First-principles data

Formula  Symmetry  Method  Optical absorption per unit volume of a small spherical particle in water between 400 and 700 nm [μm²/μm³]  Optical absorption per unit volume of a small spherical particle in water between 700 and 1350 nm [μm²/μm³]
La$_{2}$Pd$_{4}$Ge$_{3}$Bi  P$\bar{4}$m2  r2SCAN  23  6.7
Y$_{2}$Ni$_{3}$AlSi$_{4}$  P$\bar{4}$m2  r2SCAN  14  8.1